OH-terminated α-cristobalite SiO<sub>2</sub>(101) with 4.9 single Si-OH groups per nm², band of the umbrella of CH3 bonded to O (3 modes per cell) at the reacting site after the step Hf-O-H* + Ti(OMe)4 → Hf-O-Ti(OMe)3* + MeOH (earlier: HfCl4 binds at O-H and loses Cl as HCl, then H2O replaces the grafted group's Cl with OH, releasing HCl (three times)), simulation cell of 1.6 nm² by rev-vdW-DF2 (remark: such values missed their lab check in r2SCAN+rVV10; the product may have lower forms) → harmonic freq. (intensity-weighted avg.) 1422 cm-1